Relaxed structures from a DFT study of these cases:
- tetrakis(dimethylamido)hafnium adsorbed on a full inhibitor layer of (dimethylamino)trimethylsilane (bound by SiMe3(NMe2) → SiC3H9* + C2H6N*; 1.1 per nm²) on Mo(110), with half a layer of O in threefold hollows (2×1)
- the reaction Hf(NMe2)4 → HfC6H18N3* + C2H6N* (Hf(NMe2)4 = tetrakis(dimethylamido)hafnium) at a full inhibitor layer of (dimethylamino)trimethylsilane (bound by SiMe3(NMe2) → SiC3H9* + C2H6N*; 1.1 per nm²) on Mo(110), with half a layer of O in threefold hollows (2×1)
- the reaction Hf(NMe2)4 → C8H23HfN4* + H* (by C-H scission, on the surface's metal atoms; Hf(NMe2)4 = tetrakis(dimethylamido)hafnium) at a full inhibitor layer of (dimethylamino)trimethylsilane (bound by SiMe3(NMe2) → SiC3H9* + C2H6N*; 1.1 per nm²) on Mo(110), with half a layer of O in threefold hollows (2×1)
- the reaction O-[C3H9Si]* + Hf(NMe2)4 → O-Hf(NMe2)3* + [C3H9Si]NMe2 (Hf(NMe2)4 = tetrakis(dimethylamido)hafnium) at a full inhibitor layer of (dimethylamino)trimethylsilane (bound by SiMe3(NMe2) → SiC3H9* + C2H6N*; 1.1 per nm²) on Mo(110), with half a layer of O in threefold hollows (2×1)
- tetrakis(dimethylamido)hafnium adsorbed on a full inhibitor layer of (dimethylamino)trimethylsilane (bound by SiMe3(NMe2) → SiC3H9* + C2H6N*; 1.1 per nm²), less one molecule per cell, on Mo(110), with half a layer of O in threefold hollows (2×1)

They can include metastable forms and reference structures, such as a clean host or a free molecule. Learned potentials proposed many of the starting structures, and made any amorphous part.

A slab (C5H15Mo104NO13Si), relaxed in r2SCAN+rVV10 with the first 52 atoms held:
139
Lattice="13.7045 0 0 -5.4097 13.2607 0 0 0 25" pbc="T T F"
Mo 2.164 0.51 6
Mo 9.016 0.51 6
Mo -0.361 1.53 6
Mo 6.492 1.53 6
Mo 3.967 2.55 6
Mo 10.819 2.55 6
Mo 1.443 3.57 6
Mo 8.295 3.57 6
Mo -1.082 4.59 6
Mo 5.77 4.59 6
Mo 3.246 5.61 6
Mo 10.098 5.61 6
Mo 0.721 6.63 6
Mo 7.573 6.63 6
Mo -1.803 7.65 6
Mo 5.049 7.65 6
Mo 2.525 8.671 6
Mo 9.377 8.671 6
Mo 0 9.691 6
Mo 6.852 9.691 6
Mo -2.525 10.711 6
Mo 4.328 10.711 6
Mo 1.803 11.731 6
Mo 8.655 11.731 6
Mo -0.721 12.751 6
Mo 6.131 12.751 6
Mo 0 0 8.223
Mo 6.852 0 8.223
Mo 4.328 1.02 8.223
Mo 11.18 1.02 8.223
Mo 1.803 2.04 8.223
Mo 8.655 2.04 8.223
Mo -0.721 3.06 8.223
Mo 6.131 3.06 8.223
Mo 3.606 4.08 8.223
Mo 10.459 4.08 8.223
Mo 1.082 5.1 8.223
Mo 7.934 5.1 8.223
Mo -1.443 6.12 8.223
Mo 5.41 6.12 8.223
Mo 2.885 7.14 8.223
Mo 9.737 7.14 8.223
Mo 0.361 8.161 8.223
Mo 7.213 8.161 8.223
Mo -2.164 9.181 8.223
Mo 4.688 9.181 8.223
Mo 2.164 10.201 8.223
Mo 9.016 10.201 8.223
Mo -0.361 11.221 8.223
Mo 6.492 11.221 8.223
Mo -2.885 12.241 8.223
Mo 3.967 12.241 8.223
Mo 2.185 0.515 10.429
Mo -0.339 1.545 10.426
Mo 10.841 2.553 10.43
Mo 8.323 3.565 10.427
Mo 5.794 4.59 10.427
Mo 3.273 5.606 10.425
Mo 0.749 6.634 10.431
Mo -1.777 7.658 10.421
Mo 4.352 10.712 10.418
Mo 1.822 11.73 10.44
Mo -0.702 12.754 10.433
Mo 9.027 0.507 10.481
Mo 6.5 1.528 10.483
Mo 3.977 2.546 10.48
Mo 1.455 3.57 10.484
Mo -1.07 4.593 10.481
Mo 10.112 5.608 10.475
Mo 7.582 6.618 10.495
Mo 5.081 7.648 10.486
Mo 2.532 8.667 10.49
Mo 9.375 8.679 10.463
Mo 0.018 9.684 10.484
Mo 6.887 9.692 10.454
Mo -2.527 10.714 10.484
Mo 8.667 11.748 10.469
Mo 6.138 12.754 10.476
Mo 0.142 0.021 12.608
Mo 11.305 1.047 12.633
Mo 8.785 2.06 12.628
Mo 6.257 3.085 12.623
Mo 3.741 4.109 12.627
Mo 1.228 5.127 12.642
Mo -1.291 6.149 12.63
Mo 9.893 7.146 12.602
Mo 4.808 9.2 12.618
Mo 2.333 10.225 12.617
Mo -0.237 11.258 12.625
Mo -2.762 12.247 12.637
Mo 6.801 0.005 12.703
Mo 4.288 1.026 12.691
Mo 1.766 2.048 12.696
Mo -0.756 3.067 12.693
Mo 10.427 4.074 12.689
Mo 7.888 5.105 12.689
Mo 5.386 6.128 12.696
Mo 2.867 7.148 12.672
Mo 0.331 8.154 12.702
Mo -2.182 9.192 12.672
Mo 6.459 11.256 12.666
Mo 3.91 12.234 12.692
Mo 7.318 8.201 12.777
Mo 8.961 10.178 12.793
O 8.462 0.45 13.813
O 5.946 1.482 13.81
O 3.421 2.499 13.808
O 0.898 3.518 13.82
O -1.622 4.548 13.809
O 9.546 5.515 13.799
O 4.495 7.585 13.828
O -0.543 9.64 13.796
O -3.036 10.641 13.833
O 8.072 11.753 13.829
O 5.559 12.699 13.805
O 6.999 6.489 13.883
O 1.907 8.571 14.065
N 8.24 9.026 14.526
H 10.103 7.984 14.706
H 6.488 10.141 15.023
C 9.229 8.29 15.311
C 7.287 9.573 15.504
H 1.656 6.006 15.822
H 3.387 6.386 15.83
H 8.792 7.388 15.752
Si 2.013 8.461 15.771
H 4.317 9.342 15.873
H 3.139 10.664 15.956
H 6.825 8.752 16.065
H 9.648 8.93 16.096
C 2.412 6.698 16.207
H -0.421 8.272 16.188
H 7.799 10.245 16.2
C 3.352 9.642 16.285
H 0.093 9.953 16.31
C 0.384 8.926 16.53
H 2.419 6.588 17.296
H 3.443 9.659 17.375
H 0.468 8.814 17.615

A slab (C5H15Mo104NO13Si), relaxed in r2SCAN+rVV10 with the first 52 atoms held:
139
Lattice="13.7045 0 0 -5.4097 13.2607 0 0 0 25" pbc="T T F"
Mo 2.164 0.51 6
Mo 9.016 0.51 6
Mo -0.361 1.53 6
Mo 6.492 1.53 6
Mo 3.967 2.55 6
Mo 10.819 2.55 6
Mo 1.443 3.57 6
Mo 8.295 3.57 6
Mo -1.082 4.59 6
Mo 5.77 4.59 6
Mo 3.246 5.61 6
Mo 10.098 5.61 6
Mo 0.721 6.63 6
Mo 7.573 6.63 6
Mo -1.803 7.65 6
Mo 5.049 7.65 6
Mo 2.525 8.671 6
Mo 9.377 8.671 6
Mo 0 9.691 6
Mo 6.852 9.691 6
Mo -2.525 10.711 6
Mo 4.328 10.711 6
Mo 1.803 11.731 6
Mo 8.655 11.731 6
Mo -0.721 12.751 6
Mo 6.131 12.751 6
Mo 0 0 8.223
Mo 6.852 0 8.223
Mo 4.328 1.02 8.223
Mo 11.18 1.02 8.223
Mo 1.803 2.04 8.223
Mo 8.655 2.04 8.223
Mo -0.721 3.06 8.223
Mo 6.131 3.06 8.223
Mo 3.606 4.08 8.223
Mo 10.459 4.08 8.223
Mo 1.082 5.1 8.223
Mo 7.934 5.1 8.223
Mo -1.443 6.12 8.223
Mo 5.41 6.12 8.223
Mo 2.885 7.14 8.223
Mo 9.737 7.14 8.223
Mo 0.361 8.161 8.223
Mo 7.213 8.161 8.223
Mo -2.164 9.181 8.223
Mo 4.688 9.181 8.223
Mo 2.164 10.201 8.223
Mo 9.016 10.201 8.223
Mo -0.361 11.221 8.223
Mo 6.492 11.221 8.223
Mo -2.885 12.241 8.223
Mo 3.967 12.241 8.223
Mo 2.185 0.515 10.427
Mo -0.339 1.545 10.427
Mo 10.842 2.554 10.429
Mo 8.323 3.565 10.427
Mo 5.793 4.59 10.426
Mo 3.272 5.607 10.427
Mo 0.749 6.635 10.431
Mo -1.777 7.657 10.421
Mo 4.353 10.712 10.418
Mo 1.822 11.731 10.438
Mo -0.703 12.753 10.433
Mo 9.027 0.507 10.481
Mo 6.5 1.529 10.484
Mo 3.978 2.545 10.481
Mo 1.455 3.57 10.485
Mo -1.069 4.593 10.481
Mo 10.112 5.608 10.475
Mo 7.581 6.618 10.495
Mo 5.08 7.648 10.487
Mo 2.532 8.669 10.489
Mo 9.374 8.678 10.463
Mo 0.017 9.684 10.484
Mo 6.887 9.692 10.453
Mo -2.527 10.713 10.485
Mo 8.668 11.748 10.468
Mo 6.138 12.754 10.476
Mo 0.142 0.019 12.608
Mo 11.303 1.048 12.633
Mo 8.785 2.059 12.627
Mo 6.256 3.084 12.624
Mo 3.74 4.107 12.627
Mo 1.228 5.129 12.645
Mo -1.29 6.148 12.631
Mo 9.893 7.145 12.601
Mo 4.809 9.199 12.618
Mo 2.331 10.227 12.617
Mo -0.237 11.257 12.626
Mo -2.763 12.247 12.637
Mo 6.801 0.004 12.702
Mo 4.288 1.026 12.692
Mo 1.766 2.046 12.695
Mo -0.756 3.067 12.693
Mo 10.427 4.072 12.689
Mo 7.889 5.104 12.687
Mo 5.384 6.126 12.697
Mo 2.866 7.151 12.673
Mo 0.332 8.155 12.704
Mo -2.183 9.191 12.671
Mo 6.459 11.256 12.666
Mo 3.91 12.233 12.691
Mo 7.318 8.201 12.779
Mo 8.961 10.178 12.793
O 8.461 0.45 13.812
O 5.946 1.481 13.812
O 3.421 2.499 13.809
O 0.898 3.516 13.819
O -1.623 4.547 13.809
O 9.546 5.514 13.798
O 4.493 7.58 13.828
O -0.545 9.638 13.796
O -3.036 10.641 13.833
O 8.072 11.752 13.829
O 5.557 12.698 13.804
O 6.998 6.488 13.882
O 1.909 8.584 14.066
N 8.244 9.025 14.527
H 10.108 7.982 14.703
H 6.485 10.128 15.026
C 9.235 8.289 15.309
C 7.296 9.577 15.507
H 3.207 6.308 15.811
H 8.799 7.388 15.752
Si 2.028 8.497 15.772
H 1.45 6.086 15.873
H 4.406 9.141 15.901
H 3.372 10.581 15.882
H 6.852 8.76 16.086
H 9.655 8.929 16.093
C 2.279 6.71 16.221
H 7.81 10.266 16.185
H -0.409 8.541 16.251
C 3.469 9.561 16.267
H 0.262 10.169 16.279
C 0.462 9.13 16.542
H 2.323 6.611 17.309
H 3.529 9.627 17.357
H 0.567 9.066 17.63

A slab (C13H39HfMo104N5O13Si), relaxed in r2SCAN+rVV10 with the first 52 atoms held:
176
Lattice="13.7045 0 0 -5.4097 13.2607 0 0 0 25" pbc="T T F"
Mo 2.164 0.51 6
Mo 9.016 0.51 6
Mo -0.361 1.53 6
Mo 6.492 1.53 6
Mo 3.967 2.55 6
Mo 10.819 2.55 6
Mo 1.443 3.57 6
Mo 8.295 3.57 6
Mo -1.082 4.59 6
Mo 5.77 4.59 6
Mo 3.246 5.61 6
Mo 10.098 5.61 6
Mo 0.721 6.63 6
Mo 7.573 6.63 6
Mo -1.803 7.65 6
Mo 5.049 7.65 6
Mo 2.525 8.671 6
Mo 9.377 8.671 6
Mo 0 9.691 6
Mo 6.852 9.691 6
Mo -2.525 10.711 6
Mo 4.328 10.711 6
Mo 1.803 11.731 6
Mo 8.655 11.731 6
Mo -0.721 12.751 6
Mo 6.131 12.751 6
Mo 0 0 8.223
Mo 6.852 0 8.223
Mo 4.328 1.02 8.223
Mo 11.18 1.02 8.223
Mo 1.803 2.04 8.223
Mo 8.655 2.04 8.223
Mo -0.721 3.06 8.223
Mo 6.131 3.06 8.223
Mo 3.606 4.08 8.223
Mo 10.459 4.08 8.223
Mo 1.082 5.1 8.223
Mo 7.934 5.1 8.223
Mo -1.443 6.12 8.223
Mo 5.41 6.12 8.223
Mo 2.885 7.14 8.223
Mo 9.737 7.14 8.223
Mo 0.361 8.161 8.223
Mo 7.213 8.161 8.223
Mo -2.164 9.181 8.223
Mo 4.688 9.181 8.223
Mo 2.164 10.201 8.223
Mo 9.016 10.201 8.223
Mo -0.361 11.221 8.223
Mo 6.492 11.221 8.223
Mo -2.885 12.241 8.223
Mo 3.967 12.241 8.223
Mo 2.195 0.516 10.436
Mo -0.343 1.549 10.421
Mo 10.837 2.556 10.423
Mo 8.292 3.55 10.447
Mo 5.798 4.574 10.442
Mo 3.272 5.609 10.41
Mo 0.75 6.635 10.424
Mo -1.771 7.65 10.411
Mo 6.887 9.701 10.445
Mo 4.354 10.713 10.414
Mo 1.834 11.719 10.422
Mo 9.026 0.506 10.475
Mo 6.485 1.513 10.505
Mo 3.997 2.546 10.489
Mo 1.454 3.573 10.481
Mo -1.068 4.591 10.478
Mo 10.106 5.609 10.47
Mo 7.582 6.616 10.479
Mo 5.082 7.65 10.475
Mo 2.54 8.666 10.485
Mo 9.378 8.683 10.454
Mo 0.018 9.686 10.477
Mo -2.527 10.708 10.498
Mo 8.686 11.754 10.472
Mo -0.723 12.746 10.454
Mo 6.134 12.76 10.479
Mo 0.157 0.055 12.589
Mo 11.283 1.067 12.634
Mo 8.779 2.07 12.611
Mo 3.762 4.135 12.577
Mo 1.218 5.143 12.637
Mo -1.291 6.147 12.621
Mo 9.899 7.157 12.584
Mo 4.807 9.22 12.618
Mo 2.341 10.209 12.61
Mo -0.203 11.216 12.593
Mo 6.809 0.009 12.663
Mo 4.278 0.953 12.729
Mo 1.779 2.088 12.679
Mo -0.762 3.074 12.687
Mo 10.419 4.079 12.678
Mo 7.888 5.128 12.667
Mo 5.39 6.166 12.664
Mo 2.857 7.163 12.665
Mo 0.34 8.147 12.684
Mo 7.326 8.237 12.745
Mo -2.193 9.203 12.664
Mo 6.464 11.279 12.656
Mo 3.911 12.238 12.687
Mo 8.974 10.2 12.785
Mo -2.791 12.307 12.764
Mo 6.203 3.205 12.871
O 8.438 0.439 13.805
O 0.882 3.53 13.815
O -1.634 4.549 13.806
O 9.532 5.523 13.79
O 7.011 6.54 13.844
O 4.5 7.603 13.805
O -0.554 9.587 13.799
O 8.073 11.78 13.82
O 5.558 12.719 13.805
O 3.418 2.552 13.903
O -3.053 10.592 13.88
O 5.897 1.305 13.965
O 1.902 8.535 14.093
N 8.209 9.055 14.516
H 10.058 7.994 14.711
N -1.894 13.186 14.809
H 6.452 10.169 15.001
H -0.129 12.019 14.971
N 6.015 3.608 15.127
H 4.542 5.127 15.229
H 1.669 0.909 15.269
C 9.18 8.303 15.306
H 7.783 2.447 15.396
H 8.035 4.21 15.432
H -1.623 11.161 15.422
H -3.796 12.396 15.414
C 7.25 9.601 15.486
C -1.106 12.122 15.463
C 2.238 0.024 15.563
H 2.605 4.351 15.587
H 6.177 5.681 15.601
Hf 4.631 1.925 15.654
C 7.356 3.398 15.72
C 5.482 4.847 15.716
H 0.67 6.1 15.677
H 8.729 7.4 15.733
H -0.528 7.396 15.764
Si 1.768 8.344 15.777
H 1.551 13.198 15.906
H 6.784 8.781 16.046
C 0.451 7.073 16.127
H 9.589 8.929 16.108
H 1.914 10.787 16.056
H 3.729 6.852 16.162
H 7.757 10.274 16.188
H 4.177 8.548 16.314
H 0.259 10.216 16.312
C 3.388 7.821 16.52
C 1.308 9.99 16.494
H -0.906 12.37 16.513
H 2.444 0.094 16.638
H 1.312 3.669 16.558
C 2.379 3.933 16.568
H 7.293 3.382 16.814
H 5.278 4.706 16.787
C 6.913 0.27 16.943
N 3.207 2.78 16.861
H 7.888 0.721 17.178
N 5.837 1.221 17.155
H 0.373 6.922 17.209
H 2.52 4.727 17.319
H 3.255 7.759 17.605
H 1.482 9.994 17.573
H 1.389 12.645 17.584
H 1.701 1.901 18.05
C 2.763 2.185 18.109
H 3.336 1.289 18.355
C 5.918 1.739 18.509
H 6.931 2.113 18.719
H 5.221 2.563 18.661
H 2.861 2.885 18.953
H 5.706 0.963 19.26
